Computed values

r²SCAN+rVV10//rev-vdW-DF2 gives the elementary step CH₃CHO* + * → CH₃CO* + H* on Mo(110) (remark: the same calculation in rev-vdW-DF2 missed its lab check) an Ea from the adsorbed reactant of 0.31 eV and an energy of the activated complex relative to the reactant in the gas phase of -2.09 eV.

scalar-relativistic r²SCAN predicts that an isolated pair of neutral C and In atoms (lowest electronic state found) has an energy of the highest occupied orbital at an internuclear distance of 1 Å of -6.17 eV, an energy of the highest occupied orbital at an internuclear distance of 1.1 Å of -6.17 eV, an energy of the highest occupied orbital at an internuclear distance of 1.2 Å of -6.07 eV, an energy of the highest occupied orbital at an internuclear distance of 1.3 Å of -5.88 eV, an energy of the highest occupied orbital at an internuclear distance of 1.4 Å of -5.65 eV and an energy of the highest occupied orbital at an internuclear distance of 1.5 Å of -5.41 eV.

DFT (r2SCAN) gives a free-standing 0.75 nm thick (101) film of Mo2N (space group I41/amd) (12 atomic layers, both faces Mo-terminated and cut 0.94 Å above the next Mo/N layer, 300 K, current along [010]) (remark: not checked against measurements) a Sharvin conductance per unit width with EF shifted by -0.2 eV of 5.46 G₀/nm, a Sharvin conductance per unit width with EF shifted by -0.1 eV of 4.89 G₀/nm, a Sharvin conductance per unit width with EF shifted by +0.1 eV of 4.18 G₀/nm and a Sharvin conductance per unit width with EF shifted by +0.2 eV of 3.60 G₀/nm.

PBE0-D3(BJ)//ωB97X-D3(BJ) predicts that the gas-phase dissociative electron attachment e⁻ + Ru(allyl)2(CO)2 → Ru(allyl)(CO)2 + allyl⁻ (remark: not checked against measurements) has a thermochemical threshold Eth(0 K) of 1.88 eV.

transition-state theory on r²SCAN+rVV10 with rev-vdW-DF2's prefactor gives a single Ru adatom on bare TiN(111), ending in Ti (remark: this method missed its lab check on barriers; the program warned about an electronic state; the slab's magnetism may be an artefact) a site-to-site jump frequency per path along the easiest direction at 25 °C of 1.3e+07 s⁻¹, a site-to-site jump frequency per path along the easiest direction at 100 °C of 1.4e+08 s⁻¹, a site-to-site jump frequency per path along the easiest direction at 250 °C of 2.1e+09 s⁻¹ and a site-to-site jump frequency per path along the easiest direction at 400 °C of 9.7e+09 s⁻¹.

DFT (r2SCAN) gives Pca2₁ Hf₀.₅Zr₀.₅O₂ with 3.12% Al on cation sites and 1.56% F on anion sites (σ = 0, Zr₁₆Hf₁₅AlO₆₃F SQS (one configuration), homogeneous P reversal through Pbcm, O anions traversing the metal planes) (remark: not checked against measurements) a ferroelectric switching energy barrier of 155.3 meV per formula unit, a ΔE between final and initial polarization states, E_final − E_initial, with dopants kept on their original sites of 1.1 meV per formula unit and a spontaneous polarization Ps (half the switched charge along c) of 70.8 μC cm⁻².

DD-RSH-CAM predicts that an Ar interstitial defect in monoclinic ZrO₂ (remark: the carriers may be the host's own; a lower state may be missing; a charge may not be stable; the guest may have taken a host atom's site; this method missed its lab check) has a transition level ε(+4/+2) measured from the VBM of 0.70 eV and a transition level ε(+4/+2) measured down from the CBM of 5.59 eV.

r²SCAN+rVV10 predicts that the reaction Si-Si + NH3 → Si-NH2 + H-Si of one molecule with one Si-Si bond in amorphous SiC:H with a hydrogen content of 42 at.% (simulation cell Si₄₀C₄₄H₆₀) (at one 2.21 Å bond picked as typical, with the attacked Si bonded to 1 H, 2 C and 1 Si, and the leaving Si to 3 C and 1 Si at angles of 88°, 100° and 115° to the bond, at the transition state) (remark: the glass is a bond-switching model; other bonds change too; the attacked bond doesn't fully break) has a ν_imag (rest of the glass frozen) of 1252 1/cm, a distance between the attacked and leaving Si atoms of 2.44 Å, a d(Si–N) between the attacked atom and the N from the molecule of 1.86 Å, a separation between the incoming molecule's N and the transferred H of 1.45 Å and a Si(leaving)–H(transferred) distance of 1.77 Å.

RPBE predicts that Si dangling bond back-bonded to two Si and one O near the interface of the HfO₂/SiO₂/Si(001) stack (0.5 Å into the Si from interface 4, the lower (001) face of Si against SiO2, total charge 0, reaction: Si-H + NH3 → Si-NH2 + H2) (remark: one path at one site in one model; the products have a lower arrangement; not checked against measurements) has a reverse activation energy of 0.92 eV and a reaction energy ΔEr (EFS − EIS) of 1.58 eV.

HSE06-D3(BJ)//r²SCAN+rVV10 with a ωB97M-V cluster correction gives the etch step (*Ge)(*GeH)2GeH + HF(g) → (*Ge)(*GeH)2GeF + H2(g) (HF replacing H) on (110)-oriented germanium in which every top surface atom carries one H atom (1.36 nm² slab model) (remark: r2SCAN+rVV10 missed its lab check on barriers) a reaction barrier measured from the adsorbed initial state of 1.62 eV, a ΔE‡ measured from the separated reactants of 1.51 eV and a transition-state energy relative to the adsorbed products of 1.89 eV.

optB88-vdW//rev-vdW-DF2 predicts that scandium–ligand bond scission Sc(N(CH₃)₂)* → Sc* + N(CH₃)₂* on Al/Sc-terminated Al₃Sc(111) (remark: this method puts whole depositions too far uphill) has a ΔrE for separately adsorbed species of 0.91 eV.

PBE0-D3(BJ)//ωB97X-D3(BJ) gives the EI fragmentation TaF₄(NCO) + e⁻ → [NCO]⁺ + TaF₄ + 2e⁻ (gas phase) (remark: not checked against measurements) a thermochemical threshold Eth(0 K) of 16.32 eV.

PBEsol + a wind-force scattering model predicts that the vacancy-mediated Ti self-diffusion jump in titanium silicide TiSi₂ (space group Cmcm, no. 63) (jump distance 3.57 Å, fractional displacement (0, 0, 1)) (remark: the same calculation in r2SCAN missed its lab check; its sign is often wrong in transition metals) has a wind effective charge–resistivity product K for current along the hop direction (negative if the atom is pushed with the electrons) of -398 uOhm cm.

r²SCAN+rVV10 gives a Ta atom (bonded to 5 F, and to O of the surface) of intact adsorbed TaF5 on amorphous SiO₂ with a surface OH density of 4.1 nm⁻² (adsorbate coverage of 0.69 per nm²) (remark: one small patch, and a learned potential made the glass; the surface is metastable, as it has a lower form) a distance from Ta to its nearest bonded F neighbour of 1.84 Å, a longest Ta–F bond of 1.92 Å, a distance from adsorbate Ta to the bonded surface O atom of 2.20 Å and a height h above the top non-H atom of the adsorbate-free slab of 2.0 Å.

HISS predicts that a regular B-N bond near the interface of h-BN on monolayer WSe2 (1.9 Å into the h-BN from interface 1, total charge 0, reaction: among the atoms of B-N + H2, a step that breaks H-H and forms B-H and N-H) (remark: one path at one site in one model; may include a change elsewhere in the stack; not checked against measurements) has a formation energy of the initial state from the neutral site and gas-phase H₂ of 1.42 eV and a formation energy of the final state from the neutral site and gas-phase H₂ of 2.73 eV.

detailed balance with unit sticking on r²SCAN+rVV10//rev-vdW-DF2 gives Al(N(CH3)2)Cl2 adsorbed on Al-terminated γ-TiAl(110) (remark: the same calculation in rev-vdW-DF2 missed its lab check on binding energies; the slab's lower magnetic state isn't used) a log10 of the desorption rate constant in s⁻¹ at 200 °C of -8.8, a log10 of the desorption rate constant in s⁻¹ at 300 °C of -4.1 and a log10 of the desorption rate constant in s⁻¹ at 400 °C of -0.9.

DD-r²SCAN gives a H interstitial defect adjacent to Ag at a substitutional site in diamond cubic Si (space group Fd3̄m, no. 227) (overall spin moment 1 μB when the defect charge is +1, 2 μB when it is 0) (remark: the spin is unsure; such values missed their lab check) a vertical luminescence energy for conduction-band electron capture, initial defect charge +1 of 0.87 eV, an E_abs for electron photoemission to the conduction band from q = 0 (vertical) of 1.07 eV, a vertical emission energy for radiative hole capture at charge state 0 of 0.08 eV and a vertical photoionization energy for hole emission from charge state +1 of 0.28 eV.

G0W0@r²SCAN + r²SCAN relaxation energies predicts that a substitutional B impurity at the Al site in scandium aluminum nitride ScAl₇N₈ (space group Cm, no. 8) (alloy with ordered site occupancy, 4b crystallographic site with 4 adjacent nitrogen atoms, 1.89 Å away on average) (remark: a charge may not be stable; the host's gap may be too narrow; a doubtful quasiparticle; not converged with the cell's size; not checked against measurements) has an acceptor ionization energy (0/-1) of 5.81 eV.

rev-vdW-DF2//PBE0-D3(BJ) gives the gas-phase reaction SiCl3N(C(CH3)(NCH(CH3)2))(CH(CH3)2) → CH3CH(CH3)NC(CH3)NC(CH3)CH3 + SiHCl3 (remark: the same calculation in ωB97M-V missed its lab check on main-group barriers) a ΔH‡_298 (single step) of 186.5 kJ mol⁻¹.

hybrid DFT (HSE06) predicts that a N interstitial defect adjacent to a H interstitial defect in monoclinic HfO₂ (overall spin moment 0 μB when the defect charge is +2, 1 μB when it is +1, metastable arrangement when it is +2) (remark: one charge is never the lowest (negative U); such values missed their lab check) has an E(q = +2, Req of q = +1) − E(q = +2, Req of q = +2) of 2.22 eV.

HSE06 on r²SCAN geometries predicts that an In atom (bonded to 4 O; to 5 O without the defect; 3.24 Å from the defect) at interstitial H (charge -1; as a hydroxyl; nearest metals Zn at 2.7 Å, In at 2.7 Å, Ga at 3.0 Å, Ga at 3.1 Å and In at 3.2 Å) in amorphous InGaZnO4 of low density (5.24 g/cm³) (remark: such values missed their lab check, which had only other elements; a learned potential made the glass; metals trap two of the electrons, and in HSE06 such forms are almost never as stable as charge +1; includes a lasting rearrangement of the glass) has a ¹¹⁵In nuclear quadrupole coupling constant (C_Q) of -182 MHz.

LAK on r²SCAN geometries predicts that an In atom (bonded to 5 O; 3.47 Å from the defect) at an O vacancy (charge +2; the missing O was bonded to 2 In and 2 Zn; nearest metals In at 2.2 Å, Zn at 2.3 Å, Zn at 2.4 Å, In at 2.5 Å and In at 3.4 Å) in non-crystalline In–Ga–Zn oxide with [In]:[Ga]:[Zn] = 4:2:3 (remark: such values missed their lab check, which had only other elements; a learned potential made the glass) has a ¹¹⁵In nuclear quadrupole coupling constant (C_Q) of -140 MHz.

DFT (r2SCAN) predicts that polar orthorhombic Hf₀.₂₅Zr₀.₇₅O₂ (space group 29) with cation-site Sr at 3.12% and compensating O vacancies on 1.56% of the O sublattice (0 GPa, Zr₂₄Hf₇SrO₆₃ quasirandom supercell, single configuration, single domain, 1-axis on the long axis, 3-axis on the polarization vector as defined from cubic fluorite) (remark: not checked against measurements) has a stiffness coefficient C11 of 345 GPa, a stiffness coefficient C22 of 368 GPa, a stiffness coefficient C33 of 369 GPa, a stiffness coefficient C23 of 121 GPa, a stiffness coefficient C13 of 103 GPa and a stiffness coefficient C12 of 132 GPa.

DFT (r2SCAN) predicts that wz-AlN:Ca,Ti with 25% Ca and 25% Ti as percentages of all cation sites (0 GPa, Al₂₄Ca₁₂Ti₁₂N₄₈ quasirandom supercell, single configuration) (remark: not checked against measurements) has an a-axis length of 3.338 Å and a cell length c of 5.133 Å.